Simulation summary

We ran r²SCAN on a complex of the P vacancy and interstitial H (V_{P}–H_{i}) in gallium(III) phosphide (charge state 0, C_2v symmetry) (remark: the cell may be too small; may depend on the cell's size and k-points) and found that its mean H–Ga distance (defect H to 2 Ga neighbours) is 1.837 angstrom and its total spin magnetic moment is 0 μ_B.